crystal & symmetry & theory & result & measured \\
\hline
KAsO2 & Ibam & DD-r²SCANH with spin-orbit coupling & DD-r2SCANH minimum direct gap minus fundamental gap 0.11 eV & - \\
Cu3PSe3S & Pmn21 & r²SCAN+rVV10 & mean atomic volume 19.3 Å3/atom & - \\
CrGeSbO6 & P42nm & r²SCAN+U & density 6.15 g/cm^3; decomposition energy (negative if stable) -1 meV atom⁻¹ & - \\
LiOsO3 (lithium osmium oxide) & R-3c & r²SCAN linear response & spin-wave bandwidth (linear response) 270 meV; Curie-Weiss temperature from linear response -797 K; spin-wave velocity (linear response) 84.0 km s⁻¹ & - \\
GaAlCl4 & Pnna & r²SCAN+rVV10 & density 2.52 g/cm^3; decomposition energy (negative if stable) 30 meV atom⁻¹; atomization energy per atom 3.53 eV per atom & - \\
strontianite (SrCO3) & Pnma & GGA-PBE & density 3.65 g/cm^3; decomposition energy (negative if stable) -391 meV atom⁻¹; atomization energy per atom 6.06 eV per atom & density 3.785 g/cm³ (strontianite, X-ray density from cell) \\
Hg4FeSe5 (mercury iron selenide) & Imm2 & r²SCAN & site magnetic moment (max.) 3.35 Bohr magnetons; magnetization 0.00 T; abs((N_↑ − N_↓)/(N_↑ + N_↓)) at EF 0.0 % & - \\
PdF2 (palladium fluoride) & Immm & r²SCAN & site magnetic moment (max.) 1.27 Bohr magnetons; magnetization 0.00 T; min(E_non-FM) − EFM -121 meV per magnetic atom & - \\
La3Mn2As2F7 & Imm2 & GGA-PBE & mean atomic volume 18.4 Å3/atom & - \\
VMo3H4 (vanadium molybdenum hydride) & P63/mmc & r²SCAN & density 8.38 g/cm^3; decomposition energy (negative if stable) 89 meV atom⁻¹; atomization energy per atom 3.88 eV per atom; D(EF) 0.57 per eV per atom & - \\
LuAuO2 (lutetium gold oxide) & R-3m & r²SCAN+rVV10 & mean atomic volume 15.6 Å3/atom & - \\
Cs2HfF6 (cesium hafnium fluoride) & Fm-3m & r²SCAN, harmonic & lowest Γ-point optical phonon frequency (r2SCAN, negative if imaginary) 33 cm-1; max. phonon frequency at q = 0 (r2SCAN, without NAC) 586 cm-1; r2SCAN frequency of the softest cell-doubling mode (imaginary shown as negative) 22 cm-1; max. imag. phonon freq. (r2SCAN, listed as negative, 0 if none) 0 cm-1; maximum phonon frequency (r2SCAN) 586 cm-1; r²SCAN mean phonon frequency 198 cm-1 & - \\